Computed values

formula  symmetry  system  theory  remark  result
Cr-Pt-Ni compound CrPt6Ni  P4/mmm  -  PBEsol  doubtful  electronic DOS in a window of about ±0.4 eV centered on the Fermi energy 1.319 states/eV per atom; near-EF spin polarization 34.13 %; largest on-site spin moment 2.282 μB
Sc-Mn-Rh compound ScMnRh2  P4/mmm  substitutional Pt on the Rh site (PtRh), site fraction 1/16  r2SCAN+rVV10  -  electronic DOS in a window of about ±0.4 eV centered on the Fermi energy 0.399 states/eV per atom; near-EF spin polarization 30.37 %; net spin magnetisation per cell 35.75 μB; largest on-site spin moment 4.030 μB
Ir-In compound Ir7In  Fm-3m  neutral Ir monovacancy (VIr) (next to 12 Ir), supercell of 32 atoms  optB88-vdW  -  electronic DOS in a window of about ±0.4 eV centered on the Fermi energy 0.824 states/eV per atom
Ta-Ni-Al compound Ta2NiAl3  R-3m  -  optPBE-vdW  -  electronic DOS in a window of about ±0.4 eV centered on the Fermi energy 0.576 states/eV per atom
Cu2Ge (copper germanide)  P4/nmm  -  HSE06  -  electronic DOS in a window of about ±0.4 eV centered on the Fermi energy 0.256 states/eV per atom
Sc5Bi3S (scandium bismuth sulfide)  P63/mcm  substitutional W on the Bi site (WBi), 8.33% W doping  PBEsol  -  electronic DOS in a window of about ±0.4 eV centered on the Fermi energy 0.709 states/eV per atom
Ru-Fe-Al compound RuFeAl2  Fm-3m  -  r2SCAN+rVV10  -  electronic DOS in a window of about ±0.4 eV centered on the Fermi energy 0.920 states/eV per atom; near-EF spin polarization -77.42 %; largest on-site spin moment 1.585 μB
Au-Ag-Sn compound Au3AgSn3  R-3  substitutional Cd on the Ag site (CdAg), site fraction 1/4  HSE06  -  electronic DOS in a window of about ±0.4 eV centered on the Fermi energy 0.317 states/eV per atom
Ti-Nb-Co compound Ti3NbCo8  Cm  -  r²SCAN  -  electronic DOS in a window of about ±0.4 eV centered on the Fermi energy 1.335 states/eV per atom
La3Bi2Te (lanthanum bismuth telluride)  P-3m1  -  PBEsol  -  electronic DOS in a window of about ±0.4 eV centered on the Fermi energy 0.414 states/eV per atom
TaWO4 (tantalum tungsten oxide)  Cm  -  HSE12s  doubtful: the average over energy may be far from the value at the Fermi level itself, and can even change the other way  electronic DOS in a window of about ±0.4 eV centered on the Fermi energy 0.255 states/eV per atom
W-Mo-Ir-Ag compound WMoIrAg  Pmm2  neutral Mo on the W site (MoW) (next to 6 Ag, 2 Ir and 4 W), supercell of 32 atoms  PBEsol  -  electronic DOS in a window of about ±0.4 eV centered on the Fermi energy 0.740 states/eV per atom
Pt2Si (diplatinum silicide)  I4/mmm  -  PBEsol  -  electronic DOS in a window of about ±0.4 eV centered on the Fermi energy 0.278 states/eV per atom
Zr4SnSe5Te5  P3m1  -  LDA  -  electronic DOS in a window of about ±0.4 eV centered on the Fermi energy 0.288 states/eV per atom
C54 TiSi2  Fddd  potassium at the titanium position, K doping level: 12.5%  PBEsol  -  electronic DOS in a window of about ±0.4 eV centered on the Fermi energy 0.446 states/eV per atom
CoTi2Si2 (cobalt titanium silicide)  P4/mbm  neutral Co on the Si site (CoSi), supercell of 30 atoms  r2SCAN+rVV10  -  electronic DOS in a window of about ±0.4 eV centered on the Fermi energy 0.556 states/eV per atom